Calculated properties

Within MACE-MPA-0 (machine-learned potential), NiCrSb2 (P63/mmc) (remark: not the ground state) is found to have an elastic stiffness constant C44 of 38.78 GPa, a ν (Hill average) of 0.286, a longitudinal sound speed in the polycrystalline material of 3.646 km s⁻¹, a S-wave velocity of the polycrystalline material of 1.997 km s⁻¹ and a Debye temperature from elastic constants of 244.7 K.